First-principles data

hexagonal Ru6PbGe (P-6m2) by PBE => mean density of states in a window of roughly ±0.2 eV centred on EF 1.357 states/eV per atom, spin polarization P close to the Fermi level -6.37 %, maximum site-projected spin moment 0.515 Bohr magnetons
ZrCuSiAs (P4/nmm) by PBE => mean atomic volume 16.5 Å³ per atom